InAl2P3 (space group Pmn21) / PBEsol / theoretical energy band gap: 1.09 eV
YAlN2 (space group P2/m) / GW (G₀W₀@HSE06) / theoretical energy band gap: 1.94 eV
SnZrCl6 (space group R-3), +1.6% uniaxial strain along [0001], other dimensions held / LDA / frequency of the lowest Γ-point optical mode (negative values denote imaginary frequencies): 51.82 1/cm
Sr4GeSeI2 (space group P2/m) / TM (remark: doubtful: the gap is so narrow that the bands may be crossed or inverted) / theoretical lowest direct bandgap: 0.024 eV